Q: What does r2SCAN+rVV10 give for the (0001) face of rhombohedral Nd1 O3 Tl1 (R-3, rhombohedral)?
A: The surface energy is 1.01 J/m2.

Q: What does r2SCAN+rVV10 give for the (010) face of orthorhombic As1 Cd2 Ga1 S2 (Cmc21, orthorhombic)?
A: The surface energy is 0.57 J/m2.

Q: What does r2SCAN give for the (10-11) face of rhombohedral O9 Pb3 Sb4 (R3, rhombohedral) (remark: may be polar)?
A: The surface energy is 0.31 J/m2.

Q: What does PBEsol give for the (100) face of cubic Be2 Ni1 V1 (Fm-3m, cubic)?
A: The surface energy is 2.61 J/m2.

Q: What does r2SCAN give for the (102) face of tetragonal Fe2 Rh1 (I4/mmm, tetragonal)?
A: The surface energy is 2.47 J/m2.

Q: What does r2SCAN give for the (01-12) surface of Zn3Ta2N3 (R-3m)?
A: The surface energy is 1.33 J/m2.

Q: What does r2SCAN give for the (107) surface of Co2Pt3 (I4/mmm)?
A: The surface energy is 1.86 J/m2.

Q: What does r2SCAN give for the (11-22) face of trigonal C2 Ga6 Ta9 W1 (P312, trigonal)?
A: The surface energy is 2.48 J/m2.